{"formula": "Fe3Mo2Ge", "sg": "R-3m, no. 166", "xc": "r²SCAN", "plasma frequency [eV]": 3.85, "rms Fermi velocity [×10⁵ m/s]": 3.83, "resistivity times mean free path [×10⁻¹⁶ Ω m²]": 13.5, "lowest plasma frequency [eV]": 3.43, "highest plasma frequency [eV]": 4.04, "resistivity times mean free path along best axis [×10⁻¹⁶ Ω m²]": 12.3}
{"formula": "Y2AuS", "sg": "Cmcm", "xc": "r²SCAN", "plasma frequency [eV]": 3.54, "rms Fermi velocity [×10⁵ m/s]": 4.81, "resistivity times mean free path [×10⁻¹⁶ Ω m²]": 20.3, "lowest plasma frequency [eV]": 1.91, "highest plasma frequency [eV]": 4.22, "resistivity times mean free path along best axis [×10⁻¹⁶ Ω m²]": 14.4}
{"formula": "ordered ZrGa0.5Al2.5", "sg": "Pbam, no. 55", "xc": "r²SCAN", "plasma frequency [eV]": 6.24, "rms Fermi velocity [×10⁵ m/s]": 7.93, "resistivity times mean free path [×10⁻¹⁶ Ω m²]": 10.8, "lowest plasma frequency [eV]": 5.94, "highest plasma frequency [eV]": 6.41, "resistivity times mean free path along best axis [×10⁻¹⁶ Ω m²]": 10.5}
{"formula": "ZnPt4Pd3", "sg": "C2/m, no. 12", "xc": "r²SCAN", "plasma frequency [eV]": 5.59, "rms Fermi velocity [×10⁵ m/s]": 3.85, "resistivity times mean free path [×10⁻¹⁶ Ω m²]": 6.97, "lowest plasma frequency [eV]": 3.94, "highest plasma frequency [eV]": 6.75, "resistivity times mean free path along best axis [×10⁻¹⁶ Ω m²]": 4.78}
{"formula": "Ba5AgZn2", "sg": "I4/mcm", "xc": "r²SCAN", "plasma frequency [eV]": 1.64, "rms Fermi velocity [×10⁵ m/s]": 2.10, "resistivity times mean free path [×10⁻¹⁶ Ω m²]": 41.9, "lowest plasma frequency [eV]": 1.51, "highest plasma frequency [eV]": 1.70, "resistivity times mean free path along best axis [×10⁻¹⁶ Ω m²]": 39.6}
{"formula": "FeSc2GeC", "sg": "P4/mmm, no. 123", "xc": "r²SCAN", "plasma frequency [eV]": 2.75, "rms Fermi velocity [×10⁵ m/s]": 3.98, "resistivity times mean free path [×10⁻¹⁶ Ω m²]": 27.2, "lowest plasma frequency [eV]": 2.41, "highest plasma frequency [eV]": 2.91, "resistivity times mean free path along best axis [×10⁻¹⁶ Ω m²]": 23.9}
{"formula": "NiLa4B14", "sg": "P4/mnc, no. 128", "xc": "r²SCAN", "plasma frequency [eV]": 2.05, "rms Fermi velocity [×10⁵ m/s]": 3.50, "resistivity times mean free path [×10⁻¹⁶ Ω m²]": 43.9, "lowest plasma frequency [eV]": 1.87, "highest plasma frequency [eV]": 2.38, "resistivity times mean free path along best axis [×10⁻¹⁶ Ω m²]": 34.3}
{"formula": "Au2Ca2Sr", "sg": "P4/mbm, no. 127", "xc": "r²SCAN", "plasma frequency [eV]": 3.35, "rms Fermi velocity [×10⁵ m/s]": 4.02, "resistivity times mean free path [×10⁻¹⁶ Ω m²]": 19.1, "lowest plasma frequency [eV]": 2.97, "highest plasma frequency [eV]": 4.00, "resistivity times mean free path along best axis [×10⁻¹⁶ Ω m²]": 14.3}
{"formula": "La2Rh2Ga3", "sg": "C2/m", "xc": "r²SCAN", "plasma frequency [eV]": 3.81, "rms Fermi velocity [×10⁵ m/s]": 4.37, "resistivity times mean free path [×10⁻¹⁶ Ω m²]": 16.3, "lowest plasma frequency [eV]": 3.17, "highest plasma frequency [eV]": 4.41, "resistivity times mean free path along best axis [×10⁻¹⁶ Ω m²]": 12.4}
{"formula": "Sn4AlMg3Ba2", "sg": "P-4m2, no. 115", "xc": "r²SCAN", "plasma frequency [eV]": 4.03, "rms Fermi velocity [×10⁵ m/s]": 9.65, "resistivity times mean free path [×10⁻¹⁶ Ω m²]": 34.3, "lowest plasma frequency [eV]": 0.43, "highest plasma frequency [eV]": 4.93, "resistivity times mean free path along best axis [×10⁻¹⁶ Ω m²]": 23.1}
{"formula": "Zn6AgMn", "sg": "P4/mmm, no. 123", "xc": "r²SCAN", "plasma frequency [eV]": 7.02, "rms Fermi velocity [×10⁵ m/s]": 9.64, "resistivity times mean free path [×10⁻¹⁶ Ω m²]": 10.8, "lowest plasma frequency [eV]": 6.57, "highest plasma frequency [eV]": 7.23, "resistivity times mean free path along best axis [×10⁻¹⁶ Ω m²]": 10.1}
{"formula": "Sc4AuC2Sb", "sg": "P-6m2", "xc": "r²SCAN", "plasma frequency [eV]": 3.88, "rms Fermi velocity [×10⁵ m/s]": 5.31, "resistivity times mean free path [×10⁻¹⁶ Ω m²]": 20.3, "lowest plasma frequency [eV]": 1.14, "highest plasma frequency [eV]": 4.68, "resistivity times mean free path along best axis [×10⁻¹⁶ Ω m²]": 14.2}